Simulation summary

r²SCAN+U predicts that monoclinic vanadium oxydifluoride (P21/c) has an electron mass (along c) of 0.87 m_e, an electron mass (normal to the bc plane) of 8.0 m_e and an electron mass (along b) of 8.8 m_e. r2SCAN predicts that orthorhombic Cu2CdO3 (copper cadmium oxide) (Pmmn) has an electron mass (along a) of 0.96 m_e, an electron mass (along b) of 9.8 m_e and an electron mass (along c) of 18 m_e. r2SCAN gives hexagonal EuYSi4N7 (P63mc) an electron mass (in the ab plane) of 0.60 m_e and an electron mass (along c) of 0.39 m_e. r²SCAN+rVV10 gives orthorhombic Rb2ZnCrS4 (rubidium zinc chromium sulfide) (Fddd) an electron mass (along a) of 3.2 m_e, an electron mass (along b) of 5.5 m_e and an electron mass (along c) of 46 m_e. r2SCAN gives orthorhombic SrPdPt2O6 (strontium palladium platinum oxide) (Cmmm) an electron mass (along c) of 1.9 m_e, an electron mass (along a) of 2.2 m_e and an electron mass (along b) of 3.5 m_e. r²SCAN+rVV10 predicts that RbTbSnBr6 (P312) has an electron mass (in the ab plane) of 1.6 m_e and an electron mass (along c) of 2.0 m_e. r²SCAN+rVV10 gives monoclinic Hg3HfS2Cl6 (P21/c) an electron mass (at 8° from [10−1]) of 0.73 m_e, an electron mass (along b) of 0.81 m_e and an electron mass (at 29° from [101]) of 0.89 m_e. r2SCAN predicts that AlSnO3 (P-31m) has an electron mass (in the ab plane) of 0.48 m_e and an electron mass (along c) of 0.26 m_e. r2SCAN gives CdS2O7 (P21/c) an electron mass (at 4° from the normal to the ab plane) of 0.64 m_e and an electron mass (across that direction) of 0.69 m_e. r²SCAN+U predicts that monoclinic Na2Co(NO3)4 (P21/c) has an electron mass (along b) of 16 m_e, an electron mass (at 16° from the normal to the ab plane) of 18 m_e and an electron mass (at 16° from a) of 40 m_e. r²SCAN+rVV10 predicts that trigonal KMgAsI6 (P312) has an electron mass (in the ab plane) of 1.5 m_e and an electron mass (along c) of 0.84 m_e. r²SCAN+rVV10 predicts that K2CaCd2S4 (C2/m) has an electron mass (along b) of 0.28 m_e, an electron mass (along a) of 0.30 m_e and an electron mass (normal to the ab plane) of 0.39 m_e. r2SCAN predicts that monoclinic PIO4 (C2/c) has an electron mass (at 15° from [10−1]) of 0.62 m_e, an electron mass (at 15° from [101]) of 2.8 m_e and an electron mass (along b) of 2.9 m_e. r²SCAN+U gives monoclinic NaMnBO3 (C2/c) an electron mass (at 12° from [101]) of 0.42 m_e, an electron mass (along b) of 0.56 m_e and an electron mass (at 20° from [10−1]) of 0.57 m_e. r²SCAN+U predicts that orthorhombic Sr4CoTaO8 (strontium cobalt tantalum oxide) (Cmmm) has an electron mass (along a) of 0.48 m_e and an electron mass (along c) of 0.48 m_e. r2SCAN gives triclinic RbPd(SO4)2 (P-1) an electron mass (at 6° from a) of 1.8 m_e, an electron mass (at 28° from [1−1−1]) of 14 m_e and an electron mass (at 11° from [01−1]) of 27 m_e. r²SCAN+U gives monoclinic V3O4F2 (Pc) an electron mass (at 6° from [10−1]) of 1.3 m_e, an electron mass (along b) of 7.4 m_e and an electron mass (at 24° from the normal to the bc plane) of 13 m_e. r²SCAN+rVV10 predicts that C6H6FN (Pca21) has an electron mass (along c) of 0.98 m_e, an electron mass (along b) of 1.5 m_e and an electron mass (along a) of 4.1 m_e. r²SCAN+rVV10 gives trigonal NaCaRuCl6 (sodium calcium ruthenium chloride) (P-31c) an electron mass (in the ab plane) of 39 m_e and an electron mass (along c) of 21 m_e. r2SCAN gives tetragonal RbK2IF8 (I-4m2) an electron mass (in the ab plane) of 3.1 m_e and an electron mass (along c) of 4.3 m_e. r²SCAN+rVV10 gives monoclinic C12H16N4NiO4S (C2/c) an electron mass (at 11° from c) of 6.8 m_e, an electron mass (at 11° from the normal to the bc plane) of 12 m_e and an electron mass (along b) of 26 m_e. r²SCAN+U predicts that tetragonal Zn2Fe7O12 (zinc iron oxide) (I41/amd) has an electron mass (in the ab plane) of 1.5 m_e and an electron mass (along c) of 1.6 m_e. r2SCAN predicts that CsGdO2 (P63/mmc) has an electron mass (in the ab plane) of 0.43 m_e and an electron mass (along c) of 0.77 m_e. r²SCAN+rVV10 gives monoclinic FrGaSe2 (francium gallium selenide) (C2/c) an electron mass (at 8° from the normal to the ab plane) of 0.36 m_e, an electron mass (at 8° from a) of 0.56 m_e and an electron mass (along b) of 3.4 m_e.